According to vdW-DF-C09, tetragonal ScFeLa2O6 in P4/mmm (remark: doubtful: it includes the strain energy of another functional's geometry) has a formation energy per atom of -3.3 eV per atom.

At the HSE06@PBE level, GaAl2B3N6 in Amm2 shows a theoretical E_g of 4.6 eV.

According to PBE, KNaGeF6 in F-43m has a Poisson's ratio (Hill) of 0.282, a longitudinal wave velocity of the polycrystalline aggregate of 4.356 km/s, a transverse acoustic velocity v_T in polycrystalline form of 2.401 km/s and an elastic-constant Debye temperature T_D of 317.3 K.

According to PBEsol, hexagonal HfSiO4 in P-6m2 has a minimum optical phonon frequency ω_min at the Γ point (imaginary modes negative) of 13.14 cm-1, a mean electronic dielectric constant ε_∞ of 2.262, a directionally averaged long-wavelength refractive index of 1.504 and a birefringence (n_e − n_o) of 0.006. Experimentally, HfSiO4 (phase not stated) has an electronic permittivity of 3.8.

At the rev-vdW-DF2 level, orthorhombic ZnB4Sn in Pmmm (under 4 GPa) shows a theoretical E_g of 0.0 eV.

At the r2SCAN level, AlB2-type TiB2 in P6/mmm (remark: without LO-TO splitting) shows a highest-frequency Γ mode without LO–TO splitting of 894 cm-1.

According to LDA (VWN), trigonal In2Te3 in P3m1 (remark: doubtful: it includes the strain energy of another functional's geometry) has a total energy with respect to the Imm2 structure of 206.1 meV atom⁻¹.

According to r²SCAN+D3(BJ), trigonal Zn5CdSTe5 in P3m1 has an atomic volume of 28 A^3/atom.

According to PBEsol, orthorhombic TaScO4 in Pnc2 (uniaxial strain ε = -0.8% along [001]) has a minimum optical phonon frequency ω_min at the Γ point (imaginary modes negative) of 132.3 cm-1.

At the PBE level, cubic Mn2CaSe4 in Fd-3m shows an a of 11.23 Å, a ρ_calc of 4.369 g/cm^3 and an average nearest-neighbour interatomic distance of 2.644 Å.

According to HSE06, a sheet of Si2AsP has a theoretical E_g of 2.5 eV.

According to LDA (VWN), tetragonal TaLaO4 in P-4m2 has an orientationally averaged effective hole mass (harmonic average) of 3.509 m_0.